First-principles data

| compound | symmetry | system | method | remark | result |
|---|---|---|---|---|---|
| zinc-blende aluminium phosphide | - | Na on the Al site (NaAl), charge -2, no free-carrier scattering | r2SCAN + T-matrix and Boltzmann transport | this method missed its lab check on dopants that give free carriers; the defect's scattering is probably a little low | phononic thermal conductivity at 300 K with 1 × 10¹⁷ defects per cubic centimeter 105 W/(m K); lattice thermal conductivity (LTC) with 1 × 10^18 defects/cm^3 at T = 300 K 103 W/(m K); phonon thermal conductivity at 300 K and a defect density of 1 × 10¹⁹ cm⁻³ 86.5 W/(m K); phononic thermal conductivity at 300 K with 1 × 10²⁰ defects per cubic centimeter 46.3 W/(m K); lattice thermal conductivity κ$_L$ (300 K, 1e21 defects/cm³) 16.6 W/(m K) |
| beta-silicon nitride | P6$_3$/m | Sn on the Si site (SnSi), charge -2, Sn relaxed off the site, like an interstitial beside a vacancy, no free-carrier scattering, 1e20 defects/cm³, averaged over directions | PBEsol (partly with r2SCAN force constants) + T-matrix and Boltzmann transport | the same calculation in r2SCAN missed its lab check on dopants that give free carriers; the defect's scattering is probably a little low; this method makes the pure crystal's conductivity far too high | phonon thermal conductivity at 300 K with defect-induced force-constant changes but no mass difference 74.7 W/(m K) |
| rutile stannic oxide | P4$_2$/mnm | Mg on the Sn site (MgSn), charge -2, no free-carrier scattering, 1e20 defects/cm³ | HSE06 (partly with r2SCAN force constants) + T-matrix and Boltzmann transport | the same calculation in r2SCAN missed its lab check on dopants that give free carriers; the defect's scattering is probably a little low | in-plane (⊥ c) lattice thermal conductivity at 300 K 33.5 W/(m K); c-axis lattice thermal conductivity κ$_L$ at 300 K 47.2 W/(m K) |
| magnesia | - | Co on the Mg site (CoMg), charge +1, no free-carrier scattering, 1e20 defects/cm³ | HSE06 (partly with r2SCAN force constants) + T-matrix and Boltzmann transport | the same calculation in r2SCAN missed its lab check on dopants that give free carriers; the defect's scattering is probably a little low | phonon thermal conductivity at 300 K with mean free paths limited to 20 nm by boundary scattering 18.0 W/(m K); phonon thermal conductivity at 300 K with mean free paths limited to 100 nm by boundary scattering 28.8 W/(m K); phonon thermal conductivity at 300 K with mean free paths limited to 1000 nm by boundary scattering 39.0 W/(m K) |
| carbon | Fd-3m | Al on a lattice site (AlC), charge -1, no free-carrier scattering, 1e20 defects/cm³ | r2SCAN + T-matrix and Boltzmann transport | this method missed its lab check on dopants that give free carriers | κ$_{lat}$ at 300 K with the defects modeled as pure mass disorder 1090 W/(m K); phonon thermal conductivity at 300 K with defect-induced force-constant changes but no mass difference 943 W/(m K) |
| gallium antimonide | - | Mg on the Ga site (MgGa), charge -1, no free-carrier scattering | HSE06 (partly with r2SCAN force constants) + T-matrix and Boltzmann transport | the same calculation in r2SCAN missed its lab check on dopants that give free carriers; the defect's scattering is probably a little low | phononic thermal conductivity at 300 K with 1 × 10¹⁷ defects per cubic centimeter 40.8 W/(m K); lattice thermal conductivity (LTC) with 1 × 10^18 defects/cm^3 at T = 300 K 40.4 W/(m K); phonon thermal conductivity at 300 K and a defect density of 1 × 10¹⁹ cm⁻³ 37.5 W/(m K); phononic thermal conductivity at 300 K with 1 × 10²⁰ defects per cubic centimeter 25.2 W/(m K); lattice thermal conductivity κ$_L$ (300 K, 1e21 defects/cm³) 10.4 W/(m K) |
| boron nitride | F-43m | Al on the B site (AlB), neutral, 1e20 defects/cm³ | r2SCAN + T-matrix and Boltzmann transport | this method missed its lab check | phonon thermal conductivity at 300 K with mean free paths limited to 20 nm by boundary scattering 56.7 W/(m K); phonon thermal conductivity at 300 K with mean free paths limited to 100 nm by boundary scattering 140 W/(m K); phonon thermal conductivity at 300 K with mean free paths limited to 1000 nm by boundary scattering 268 W/(m K) |
| corundum (aluminium oxide) | - | Mg on the Al site (MgAl), charge -1, no free-carrier scattering, averaged over directions | r2SCAN + T-matrix and Boltzmann transport | this method missed its lab check on dopants that give free carriers; the defect's scattering is probably a little low | phononic thermal conductivity at 300 K with 1 × 10¹⁷ defects per cubic centimeter 39.5 W/(m K); lattice thermal conductivity (LTC) with 1 × 10^18 defects/cm^3 at T = 300 K 39.5 W/(m K); phonon thermal conductivity at 300 K and a defect density of 1 × 10¹⁹ cm⁻³ 39.4 W/(m K); phononic thermal conductivity at 300 K with 1 × 10²⁰ defects per cubic centimeter 38.0 W/(m K); lattice thermal conductivity κ$_L$ (300 K, 1e21 defects/cm³) 31.2 W/(m K) |
| 4H-SiC | P63mc | Be on C's site, 4H polytype, quasi-cubic (k) C site, charge +4, Be relaxed off the site, like an interstitial beside a vacancy, no free-carrier scattering, 1e20 defects/cm³ | r2SCAN + T-matrix and Boltzmann transport | this method missed its lab check on dopants that give free carriers; the defect's scattering is probably a little low | in-plane (⊥ c) lattice thermal conductivity at 300 K 197 W/(m K); c-axis lattice thermal conductivity κ$_L$ at 300 K 176 W/(m K) |
| zinc-blende GeSi | F-43m | O on the Ge site (OGe), ordered model, neutral, O relaxed off the site, like an interstitial beside a vacancy, 1e20 defects/cm³ | r2SCAN + T-matrix and Boltzmann transport | this method missed its lab check; the real, disordered material conducts heat much less well | κ$_{lat}$ at 300 K with the defects modeled as pure mass disorder 86.3 W/(m K); phonon thermal conductivity at 300 K with defect-induced force-constant changes but no mass difference 29.7 W/(m K) |
| aluminum arsenide | - | Si on the As site (SiAs), charge -1, no free-carrier scattering, 1e20 defects/cm³ | r2SCAN + T-matrix and Boltzmann transport | this method missed its lab check on dopants that give free carriers; the defect's scattering is probably a little low | phonon thermal conductivity at 300 K with defect-induced force-constant changes but no mass difference 83.7 W/(m K) |
| gallium(III) nitride | - | P on the Ga site (PGa), charge +2, no free-carrier scattering, 1e20 defects/cm³, averaged over directions | PBEsol (partly with r2SCAN force constants) + T-matrix and Boltzmann transport | the same calculation in r2SCAN missed its lab check on dopants that give free carriers; the defect's scattering is probably a little low | phonon thermal conductivity at 300 K with mean free paths limited to 20 nm by boundary scattering 15.9 W/(m K); phonon thermal conductivity at 300 K with mean free paths limited to 100 nm by boundary scattering 35.8 W/(m K); phonon thermal conductivity at 300 K with mean free paths limited to 1000 nm by boundary scattering 75.5 W/(m K) |
| silicon | - | N interstitial (N$_{\mathrm{i}}$), charge +1, no free-carrier scattering, 1e20 defects/cm³ | PBEsol (partly with r2SCAN force constants) + T-matrix and Boltzmann transport | the same calculation in r2SCAN missed its lab check on dopants that give free carriers; from a small supercell, whose images affect the defect strongly; rough, as an atom is too loosely held to be harmonic | lattice thermal conductivity at 300 K with defect scattering from force-constant changes only (defect mass neglected) 58.4 W/(m K) |
| zinc(II) oxide | - | Sb on the Zn site (SbZn), charge +3, no free-carrier scattering, 1e20 defects/cm³ | r2SCAN + T-matrix and Boltzmann transport | this method missed its lab check on dopants that give free carriers; the defect's scattering is probably a little low; the change in the bonds probably reaches beyond the atoms calculated | in-plane (⊥ c) lattice thermal conductivity at 300 K 23.2 W/(m K); c-axis lattice thermal conductivity κ$_L$ at 300 K 22.4 W/(m K) |
| zinc-blende InP | F-43m | C on P's site, charge -1, no free-carrier scattering, 1e20 defects/cm³ | HSE06 (partly with r2SCAN force constants) + T-matrix and Boltzmann transport | the same calculation in r2SCAN missed its lab check on dopants that give free carriers; the defect's scattering is probably a little low | phonon thermal conductivity at 300 K with mean free paths limited to 20 nm by boundary scattering 4.20 W/(m K); phonon thermal conductivity at 300 K with mean free paths limited to 100 nm by boundary scattering 10.5 W/(m K); phonon thermal conductivity at 300 K with mean free paths limited to 1000 nm by boundary scattering 25.5 W/(m K) |
| aluminum nitride | - | Zn on the Al site (ZnAl), charge -1, no free-carrier scattering, 1e20 defects/cm³ | HSE06 (partly with r2SCAN force constants) + T-matrix and Boltzmann transport | the same calculation in r2SCAN missed its lab check on dopants that give free carriers; the defect's scattering is probably a little low | in-plane (⊥ c) lattice thermal conductivity at 300 K 167 W/(m K); c-axis lattice thermal conductivity κ$_L$ at 300 K 163 W/(m K) |
| alpha-gallia | - | Hf on the Ga site (HfGa), charge +1, no free-carrier scattering, 1e20 defects/cm³, averaged over directions | r2SCAN + T-matrix and Boltzmann transport | this method missed its lab check on dopants that give free carriers; the defect's scattering is probably a little low | phonon thermal conductivity at 300 K with defect-induced force-constant changes but no mass difference 15.6 W/(m K) |
| indium gallium zinc oxide | R3m | oxygen vacancies, ordered model, (1 Zn + 3 In)-coordinated O site, charge +2, no free-carrier scattering, 1e20 defects/cm³ | PBEsol (partly with r2SCAN force constants) + T-matrix and Boltzmann transport | the same calculation in r2SCAN missed its lab check on dopants that give free carriers; the defect's scattering is probably a little low; the real, disordered material conducts heat much less well; a lower structure may have been missed; this charge state may not be the stable one | in-plane (⊥ c) lattice thermal conductivity at 300 K 20.5 W/(m K); c-axis lattice thermal conductivity κ$_L$ at 300 K 15.7 W/(m K) |
| indium(III) arsenide | - | C on the In site (CIn), charge +1, no free-carrier scattering, 1e20 defects/cm³ | r2SCAN + T-matrix and Boltzmann transport | this method missed its lab check on dopants that give free carriers; the host's gap nearly or wholly closes in this functional | κ$_{lat}$ at 300 K with the defects modeled as pure mass disorder 18.8 W/(m K) |
| gallium(III) arsenide | - | Ti on the Ga site (TiGa), charge +1, no free-carrier scattering | PBEsol (partly with r2SCAN force constants) + T-matrix and Boltzmann transport | the same calculation in r2SCAN missed its lab check on dopants that give free carriers; the defect's scattering is probably a little low; from a small supercell, whose images affect the defect strongly | phononic thermal conductivity at 300 K with 1 × 10¹⁷ defects per cubic centimeter 35.9 W/(m K); lattice thermal conductivity (LTC) with 1 × 10^18 defects/cm^3 at T = 300 K 35.6 W/(m K); phonon thermal conductivity at 300 K and a defect density of 1 × 10¹⁹ cm⁻³ 32.7 W/(m K); phononic thermal conductivity at 300 K with 1 × 10²⁰ defects per cubic centimeter 21.8 W/(m K); lattice thermal conductivity κ$_L$ (300 K, 1e21 defects/cm³) 9.56 W/(m K) |
| cubic boron arsenide | F-43m | Mg interstitial (Mg$_{\mathrm{i}}$), charge +2, no free-carrier scattering | r2SCAN + T-matrix and Boltzmann transport | this method missed its lab check on dopants that give free carriers | phononic thermal conductivity at 300 K with 1 × 10¹⁷ defects per cubic centimeter 1420 W/(m K); lattice thermal conductivity (LTC) with 1 × 10^18 defects/cm^3 at T = 300 K 1170 W/(m K); phonon thermal conductivity at 300 K and a defect density of 1 × 10¹⁹ cm⁻³ 526 W/(m K); phononic thermal conductivity at 300 K with 1 × 10²⁰ defects per cubic centimeter 170 W/(m K); lattice thermal conductivity κ$_L$ (300 K, 1e21 defects/cm³) 72.8 W/(m K) |